optB88-vdW gives tetragonal CaLu₂Ru (space group #123) a formation energy of -0.29 eV/atom.

LDA gives orthorhombic PtW (space group #51) a formation energy of -0.28 eV/atom.

MACE-MPA-0 (machine-learned potential) predicts that tetragonal CrFe₂Ti (space group #123) has a formation energy of -0.07 eV/atom.

r2SCAN+SOC gives tetragonal Cu₃Mg₄Zn (space group #123) a formation energy of -0.06 eV/atom.

r2SCAN gives BaMgSe2 (space group R3m) a formation energy of -1.77 eV/atom.

RPA@PBEsol predicts that cubic NiPd (space group #221) (remark: doubtful: it includes the strain energy of another functional's geometry) has a formation energy of -0.01 eV/atom.

r2SCAN+SOC gives monoclinic Ag₃Cu₂ (space group #12) a formation energy of 0.11 eV/atom.

TPSS predicts that HfAsN (space group P4/nmm) (remark: doubtful: it includes the strain energy of another functional's geometry) has a formation energy of -1.14 eV/atom.

PBEsol+SOC predicts that orthorhombic GaHI (space group #71) (remark: doubtful: it includes the strain energy of another functional's geometry) has a formation energy of -0.25 eV/atom.

rVV10 gives triclinic ordered CaBr₃.₅Cl₀.₅ (space group #1) (remark: doubtful: it includes the strain energy of another functional's geometry) a formation energy of -1.53 eV/atom.

PBEsol predicts that orthorhombic ClKO₂ (space group #63) has a formation energy of -0.77 eV/atom.

PET-MAD-S 1.6+D3(BJ) (machine-learned potential) gives tetragonal Al₂Ga₂In₃P₇ (space group #119) a formation energy of -0.49 eV/atom.

r2SCAN gives rhombohedral O₆ScV₃ (space group #146) a formation energy of -2.92 eV/atom.

HSE06 predicts that tetragonal CGe₃Pb₄ (space group #115) (remark: doubtful: it includes the strain energy of another functional's geometry) has a formation energy of 0.70 eV/atom.

PET-OMat-S (machine-learned potential) gives orthorhombic NiPdTi₄ (space group #65) a formation energy of -0.36 eV/atom.

PBEsol gives orthorhombic CuGa₂SnSr (space group #44) a formation energy of -0.41 eV/atom.

TM predicts that monoclinic Mg₂O₄Ti (space group #12) has a formation energy of -2.86 eV/atom. Experimentally, Mg2O4Ti (Fd-3m) has a formation enthalpy of -2164 kJ/mol (298 K).

PBEsol predicts that hexagonal STi (space group #187) has a formation energy of -1.66 eV/atom. Measurements on STi (P63/mmc) find a formation enthalpy of -65 kcal/mol (298 K).

SevenNet-0 (machine-learned potential) gives tetragonal Ag₃Sc₂ (space group #139) a formation energy of -0.31 eV/atom.

rSCAN predicts that trigonal F₆Na₂Te (space group #162) (remark: doubtful: it includes the strain energy of another functional's geometry) has a formation energy of -2.57 eV/atom.

PET-OMat-S (machine-learned potential) predicts that tetragonal ordered Hf₅Zn₀.₅Cd₀.₅ (space group #139) has a formation energy of -0.01 eV/atom.

MACE-MPA-0 (machine-learned potential) predicts that tetragonal BeCu₂S₄Si (space group #121) has a formation energy of -0.59 eV/atom.

r2SCAN+D3(BJ)-ATM gives monoclinic Hf₂SSe₅Ti (space group #8) a formation energy of -1.51 eV/atom.

r2SCAN predicts that monoclinic Ag₂BaSeSiTe₃ (space group #8) has a formation energy of -0.70 eV/atom.